Computed values

r2SCAN meta-GGA predicts that CuLaCaSi3 in Fmmm, orthorhombic has an energy of formation of -0.69 eV/atom.

r2SCAN meta-GGA gives ε-Cu3Sb in Pmmn, orthorhombic a bulk modulus of 97 GPa.

r²SCAN+rVV10 predicts that In2BiSe in I41/amd has an energy of formation of -0.30 eV/atom.

r2SCAN meta-GGA predicts that CsBaPS4 in Pnma has an energy of formation of -1.43 eV/atom.

HSE06 hybrid DFT gives Bi4O4Se3 in Amm2 a theoretical least direct gap of 1.59 eV.

the study of adsorption in HSE06+D4 (starting from r²SCAN's structures) predicts that the (010) surface of ScInTe3 in Cmc21 (remark: at this coverage) has an adsorption energy of H by HSE06+D4 of 1.26 eV.

r2SCAN meta-GGA gives the (310) surface of Mn4FeGa in C2/m a surface energy of 1.78 J/m2.

HSE06 hybrid DFT predicts that HgCu18Sr17P18 in P-3m1, trigonal has a theoretical band gap of 0.00 eV.

DFT (PBEsol) predicts that a Ni2YSi(101) slab in Pnma, orthorhombic (no spin) has a work function of 3.01 eV.

In the lab, Ga2MgO4 (Fd-3m) shows a density of 5.298 g/cm³ (spinel, X-ray density). r2SCAN meta-GGA gives spinel Ga2MgO4 in Fd-3m, cubic a density of 5.22 g/cm³, an energy above competing phases of 20 meV/atom and a cohesive energy of 5.05 eV/atom.

r2SCAN meta-GGA predicts that IrTiCa2O6 in P2_1/c, monoclinic has a volume of 11.3 Å³/atom.

r²SCAN+rVV10 gives Sn7Ti3O20 in Cmmm, orthorhombic a bulk modulus of 221 GPa.